First-principles data

Compound & Case & Theory & Remark & AEA [eV] & VDE (anion) [eV] \\
\hline
gaseous HfPh(OMe)3 & name: trimethoxo(phenyl)hafnium & PBE0-D3(BJ)//ωB97X-D3(BJ) & not checked against measurements; the ion is at best metastable & -0.36 & 0.80 \\
gaseous ZrHCl2 & name: dichlorohydridozirconium & r2SCAN-D4//ωB97X-D3(BJ) & not checked against measurements; a ground state's spin is unsure & 1.33 & 1.51 \\